First-principles data

compound	space group	functional	result
Cs2ZnSnTe4	I-42m	DFT (PBEsol)	C33 49.66 GPa; C44 7.47 GPa; Poisson's ratio (Voigt–Reuss–Hill average) 0.282; polycrystalline P-wave velocity 2.328 km/s; transverse sound velocity vt of the polycrystalline aggregate 1.282 km/s; Debye temperature (elastic) 128.1 K
MgCd2SSe2	P3m1	DFT (PBEsol)	C33 118.8 GPa; C44 38.07 GPa; Poisson's ratio (Voigt–Reuss–Hill average) 0.283; polycrystalline P-wave velocity 4.562 km/s; transverse sound velocity vt of the polycrystalline aggregate 2.511 km/s; Debye temperature (elastic) 303.3 K
Ni5Zn2As	I4/mmm	DFT (PBEsol)	C33 238.5 GPa; C44 92.13 GPa; Poisson's ratio (Voigt–Reuss–Hill average) 0.341; polycrystalline P-wave velocity 5.510 km/s; transverse sound velocity vt of the polycrystalline aggregate 2.710 km/s; Debye temperature (elastic) 403.9 K
TaNbN2	P-3m1	DFT (PBEsol)	C33 824.2 GPa; C44 285.1 GPa; Poisson's ratio (Voigt–Reuss–Hill average) 0.249
Rb2ZrCl4Br2	I4/m	DFT (PBEsol)	C33 15.32 GPa; C44 5.02 GPa; Poisson's ratio (Voigt–Reuss–Hill average) 0.296; polycrystalline P-wave velocity 2.235 km/s; transverse sound velocity vt of the polycrystalline aggregate 1.204 km/s; Debye temperature (elastic) 128.1 K
La3Rh2NiSn3	P-62m	DFT (PBEsol)	C33 158.6 GPa; C44 52.72 GPa; Poisson's ratio (Voigt–Reuss–Hill average) 0.312; polycrystalline P-wave velocity 4.256 km/s; transverse sound velocity vt of the polycrystalline aggregate 2.224 km/s; Debye temperature (elastic) 264.9 K
Ti3FeAl3Si2	P-62m	DFT (PBEsol)	C33 213.4 GPa; C44 112.8 GPa; Poisson's ratio (Voigt–Reuss–Hill average) 0.254
Sr2Rh4ZnSn3	P-4m2	HSE06 hybrid DFT	C33 136.1 GPa; C44 33.58 GPa; Poisson's ratio (Voigt–Reuss–Hill average) 0.357